First-principles data

According to rev-vdW-DF2, the band of the O-H stretch of hydrogen-bonded OH bonded to Hf (one mode per cell) at the reacting site after the step O-Hf(C5H5)(NMe2)(OH)* + H2O → O-Hf(C5H5)(OH)2* + HNMe2 (earlier: HfCp(NMe2)3 binds at O-H and loses NMe2 as HNMe2, then H2O replaces the grafted group's NMe2 with OH, releasing HNMe2) on α-cristobalite SiO2(101) with 4.9 single silanols per nm² (1.6 nm² cell) (remark: such values missed their lab check in r2SCAN+rVV10; the product may have lower forms) has a harmonic frequency ω of 3537 cm^-1.